Simulation summary

Formula, Space group, Case, Functional, Remark, Result
monoclinic (P21/c) Hf0.5Zr0.5O2 with Sr on 3.12% of the cation sites and compensating vacancies on 1.56% of the O sites, -, "clamped to the polar phase's (001) plane at +3% biaxial strain, in its own lowest orientation, one quasi-random Zr16Hf15SrO63 cell", HSE06 on r2SCAN+rVV10 geometries, not checked against measurements, computed band gap (counting any defect levels) 5.36 eV
tetragonal (P42/nmc) HfO2 with Si on 6.25% of the cation sites, -, "clamped to the polar phase's (001) plane at 0% biaxial strain, in its own lowest orientation, one quasi-random Hf30Si2O64 cell", DFT (LDA), "the same calculation in r2SCAN+rVV10 missed its lab check; the tetragonal cell is distorted, and is tetragonal only on average", energy relative to the polar Pca21 film -9.6 meV per formula unit
a 5-atom Ti cluster on Ru(0001), -, unreacted with the surface, RPBE, the same calculation in r2SCAN+rVV10 missed its lab check, energy of the heaped or upright form less the flat-lying form 3.21 eV
C-type yttrium sesquioxide, -, "Na_{Y}, lattice site of multiplicity 8 and Wyckoff letter a, bonded to 6 O, bond lengths averaging 2.28 Å", DD-RSH-CAM, this charge state isn't settled, "distance from the Na atom to its nearest neighbour, O (charge +4) 2.13 Å; displacement of the Na atom from the lattice site (charge +4) 0.66 Å; distance from the Na atom to its nearest neighbour, O (charge +3) 2.19 Å; displacement of the Na atom from the lattice site (charge +3) 0.64 Å; distance from the Na atom to its nearest neighbour, O (charge +2) 2.27 Å; displacement of the Na atom from the lattice site (charge +2) 0.34 Å"
wurtzite gallium mononitride, -, "Fe_{Ga}, charge -1, spin 2, about Cs symmetry, nucleus: Ga with 4 N at 1.91 to 1.97 Å, 3.18 Å from the atom with the most spin, mean of 2 alike", PBEsol on HSE06 geometries, not a gapped ground state in this method; the isotropic part lacks core polarization, isotropic ⁶⁹Ga hyperfine coupling a 6.86 MHz; axial ⁶⁹Ga hyperfine coupling b (A∥ = a + 2b) 0.73 MHz
"SiO₂(101) (α-cristobalite, single SiOH: 4.9 nm⁻²)", -, "N atom (in C16H41HfN4; bonded to 2 C and Hf; N-C 1.45 to 1.46 Å, N-Hf 2.03 Å; one of 2 alike) of reacted Hf(NEt2)4 (turned into C16H41HfN4 (with H from the slab, on O)), 0.61 nm⁻² coverage", HSE06 ΔSCF on r2SCAN+rVV10 geometries, not checked against measurements; other products may be lower, core-level N 1s binding-energy shift (relative to N bonded to 2 C and Hf in gaseous Hf(NEt2)4) -0.16 eV
the reaction NH2NH* → NHNH* + H* on Mo(111), -, -, RPBE//rev-vdW-DF2, not checked against measurements, reaction energy (each species adsorbed separately) -0.16 eV
the gas-phase reaction Zr(OMe)4 + H2S → Zr(OMe)3(SH) + MeOH, -, -, CCSD(T)//PBE0-D3(BJ), not checked against measurements; the saddle lies below the separated products; the barrier from the reactants' complex may be much higher, "activation enthalpy at 298 K (one step, from separated reactants) 13.3 kJ/mol"
clean Si-Co-Si trilayer-terminated CoSi₂(111), -, "surface Si atom (bonded to 3 Co and Si, and to O of the adsorbate; level with the adsorbate-free surface's top heavy atom) beside intact adsorbed CO2, 0.91 nm⁻² coverage", r2SCAN+rVV10, -, shortest bond length Si-Co 2.23 Å; longest bond length Si-Co 2.34 Å; bond length Si-Si 2.59 Å; bond length Si-O (to the adsorbate) 1.80 Å
β-trisilicon tetranitride, #176, "Mn_{Si}, q = -2, 5 unpaired e⁻, directional avg., excl. free-carrier scattering", r2SCAN + T-matrix and Boltzmann transport, this method missed its lab check on dopants that give free carriers; the defect's scattering is probably a little low; leaves out scattering by the defect's spin or reorientation; may not be converged in the phonon mesh; this method makes the pure crystal's conductivity far too high, lattice thermal conductivity at 300 K (1e17 defects/cm³) 204 W/(m K); lattice thermal conductivity at 300 K (1e18 defects/cm³) 196 W/(m K); lattice thermal conductivity at 300 K (1e19 defects/cm³) 153 W/(m K); lattice thermal conductivity at 300 K (1e20 defects/cm³) 73.5 W/(m K)
cubic cobalt monosilicide (CoSi), #198, "atomic site-swapping disorder, long-range order parameter 0.50, where 1 is ordered and 0 random, begun with parallel moments", DFT-PBEsol, "the lattice partly rebuilt itself on relaxing; a cell changed shape, which a film might not allow; not fully relaxed", rough share of the projected density of states at the Fermi level (on Co) 94 %; rough share of the projected density of states at the Fermi level (on Si) 6 %
an isolated pair of neutral Na and P atoms, -, "lowest electronic state found, positive if the P end is positive", scalar-relativistic r2SCAN, -, dipole moment (0.1 Å apart) 2.95 D; dipole moment (0.125 Å apart) 2.35 D; dipole moment (0.15 Å apart) 1.91 D; dipole moment (0.2 Å apart) 3.25 D; dipole moment (0.25 Å apart) 3.35 D; dipole moment (0.3 Å apart) 3.29 D